DFT results

## Cd3ZnS2Te2 [No. 156], neutral point defect Cd_Te (next to 4 Cd), 32-site supercell
r2SCAN+rVV10 results
calculated widest gap near the Fermi level: 0.548 eV
calculated gap between filled and empty levels: 0.000 eV

## Sn2HgBi2 [P-1], (100) surface, 8.8 Å film
HSE12 results
calculated band gap: 0.0 eV

## TiTa4Nb5 [No. 123]
PET-OMat-S (machine-learned potential) results
bulk modulus: 163 GPa

## TaCo8 [No. 139], (101) slab, 9.6-Å-thick slab
HSEsol results
work function: 4.3 eV

## MAX-phase V2GaC, (10-10) slab, 12.6-Å-thick slab
GGA-PBEsol results
surface energy: 3.2 J/m2

## ordered Ge0.75Si0.25 [No. 5], neutral point defect Si_Ge (site 5 of 5), in the germanium-rich limit, using a cell of 24 atoms
LAK results
remark: doubtful: it includes the strain energy of another functional's geometry
defect formation energy: -1.1 eV

## Mn5PtNi6 [No. 47], neutral point defect O_i, 24-site supercell
r²SCAN results
remark: doubtful: it relaxed to a cell whose proportions differ from the given one's by over 8%
density of states within about 0.4 eV of the Fermi level: 0.501 states/eV per atom
spin polarisation near the Fermi level: -35.81 %
net spin moment of the cell: 47.74 μB
largest spin moment on one atom: 3.748 μB

## LuTi2Ir2 [No. 69]
SevenNet-0 (machine-learned potential) results
remark: doubtful: it relaxed to a cell whose proportions differ from the given one's by over 8%
elastic constant C44: 35.26 GPa
Poisson's ratio (Hill average): 0.395
longitudinal speed of sound in a polycrystal: 3.925 km/s
transverse speed of sound in a polycrystal: 1.637 km/s
elastic Debye temperature: 208.1 K